ωB97X-D3(BJ) gives the post-reactive complex in the gas-phase reaction of SiF3OCH3 with CH3OH to give SiF2(OCH3)2 and HF (singlet) a hydrogen–fluorine distance for the bond that the reaction forms of 0.95 Å and a Mayer bond order of the H–F bond formed in the reaction of 0.93.

ωB97X-D3(BJ) gives the RuF5 + HCOOH → Ru(HCOO)F4 + HF protolysis transition state in the gas phase (quartet path) a distance between the H and F atoms of the bond being made of 0.94 Å and a Mayer bond order (MBO) of the H–F bond being formed of 0.91.

ωB97X-D3(BJ) gives TS(MoO2Br2 + HF → MoO(OH)Br2F, gas-phase addition) (singlet path) a bond-breaking H···F distance of 1.29 Å, a bond order (Mayer) of the H–F bond undergoing cleavage of 0.32, a distance between the Mo and F atoms of the bond being made of 2.19 Å, a Mayer bond order (MBO) of the Mo–F bond being formed of 0.43, a distance between the H and O atoms of the bond being made of 1.13 Å and a Mayer bond order (MBO) of the H–O bond being formed of 0.59.

ωB97X-D3(BJ) gives the HfF4 + PH3 → Hf(PH2)F3 + HF protolysis transition state in the gas phase (singlet path) a distance between the H and F atoms of the bond being made of 1.09 Å and a Mayer bond order (MBO) of the H–F bond being formed of 0.55.

ωB97X-D3(BJ) gives the SiH2F2 + H2 → SiH3F + HF protolysis transition state in the gas phase (singlet path) a distance between the H and F atoms of the bond being made of 1.22 Å and a Mayer bond order (MBO) of the H–F bond being formed of 0.34.

ωB97X-D3(BJ) gives the product complex in the In(SiHCl2)F2 + HF silylation channel of the gas-phase InF3 + SiH2Cl2 reaction (singlet) a hydrogen–fluorine distance for the bond that the reaction forms of 1.00 Å and a Mayer bond order of the H–F bond formed in the reaction of 0.76.